Simulation summary

* MoWTa₂Se₈ (P3m1): DFT-HSE06 (remark: doubtful: it includes the strain energy of another functional's geometry) heat of formation -0.79 eV per atom
* TlYGeCl₆ (P312): r2SCAN+SOC heat of formation -1.71 eV per atom
* ordered TaMo₀.₅W₁.₅ (Cmmm): optB88-vdW (remark: doubtful: it includes the strain energy of another functional's geometry) heat of formation -0.06 eV per atom
* Ga₂SbTe₃Se (Cm): PET-MAD-S 1.6 (machine-learned potential) heat of formation -0.28 eV per atom
* RbCsTeF₄Br₂ (I-4m2): DFT-r2SCAN heat of formation -2.18 eV per atom
* Cd₅PbSe₆ (R3): DFT-HSE06 heat of formation -0.69 eV per atom
* Ti₅WN₃ (P3m1): optB88-vdW (remark: doubtful: it includes the strain energy of another functional's geometry) heat of formation -1.17 eV per atom
* Au₂KCs₃AsP (Pm): r2SCAN+D3(BJ) (remark: doubtful: it includes the strain energy of another functional's geometry) heat of formation -0.58 eV per atom
* AlGaInSc (Pmmm): DFT (LDA) (remark: doubtful: it includes the strain energy of another functional's geometry) heat of formation -0.45 eV per atom
* ordered Sn₀.₁₂₅Ge₀.₆₂₅Si₀.₂₅ (Cmm2): DFT-PBEsol heat of formation 0.05 eV per atom
* VTaN₂ (Pmn2₁): rMS-RPBEl heat of formation -0.57 eV per atom
* PbTi2SnO6 (R3m): DFT-HSE06 heat of formation -2.33 eV per atom
* SnY₂La₄SiC₂ (I4/mmm): DFT-PBEsol heat of formation -0.43 eV per atom
* Ag₂AuMg₄ (R-3m): DFT-r2SCAN heat of formation -0.27 eV per atom
* copper(II) hexafluorotitanate (CuTiF₆) (Fm-3m): DFT-PBEsol heat of formation -2.66 eV per atom
* Ta2NbMn3Co3Ga3 (Imm2): MACE-MPA-0 (machine-learned potential) heat of formation -0.26 eV per atom
* Nb₂TaN₅ (Cmc2₁): PET-OMat-S (machine-learned potential) heat of formation -0.91 eV per atom
* NaInGeO4 (I-4): DFT-r2SCAN heat of formation -1.76 eV per atom
* Pt₂Pd₄Ge₃ (Amm2): DFT-HSE06 heat of formation -0.70 eV per atom
* GaAl2Sb3 (Immm): DFT (LDA) heat of formation 0.02 eV per atom
* SnZn₂Se₄ (I-4): rVV10 heat of formation -0.51 eV per atom
* K2Te5 (C2/m): PET-OMAD-S (machine-learned potential) heat of formation -0.51 eV per atom
* PdFe₄Ta (F-43m): r2SCAN+rVV10 heat of formation -0.08 eV per atom
* Mg4ZnS5 (R-3m): DFT-PBEsol heat of formation -1.30 eV per atom